First-principles data

With optB88-vdW//r2SCAN+rVV10, we obtain for (cyclopentadienyl)tris(dimethylamido)hafnium adsorbed on a full inhibitor layer of benzotriazole (bound by benzotriazole + OH* → C6H4N3* + H2O; 2.1 per nm²) on a-SiO₂ (4.1 OH/nm²) (1.45 nm² of surface per supercell) (remark: not checked against measurements; one patch of a glass that a learned potential made; the slab has a lower form) a molecular ΔE_ads (negative for binding) of -1.36 eV. With r2SCAN+rVV10, we obtain for dimethylbis(methylcyclopentadienyl)hafnium adsorbed on beta-Si₃N₄ (0001) with 6.0 OH and 6.0 NH groups per nm² (1.50 nm² of surface per supercell) (remark: not checked against measurements; the slab has a lower form) a molecular ΔE_ads (negative for binding) of -0.80 eV. Calculations on tetrakis(dimethylamido)hafnium adsorbed on a full inhibitor layer of diethyl sulfide (bound by Et2S → C2H5S* + C2H5*; 2.5 per nm²), less one molecule per cell, on bare ruthenium(0001) (1.57 nm² of surface per supercell) with r2SCAN+rVV10 (remark: not checked against measurements) yield a molecular ΔE_ads (negative for binding) of -1.27 eV. With r2SCAN+rVV10, we obtain for Mo(CO)6 adsorbed on a full inhibitor layer of (dimethylamino)trimethylsilane (bound by SiMe3(NMe2) → SiC5H14N* + ½ H2; 2.0 per nm²), less one molecule per cell, on bare tungsten(110) (1.48 nm² of surface per supercell) (remark: not checked against measurements) a molecular ΔE_ads (negative for binding) of -0.70 eV.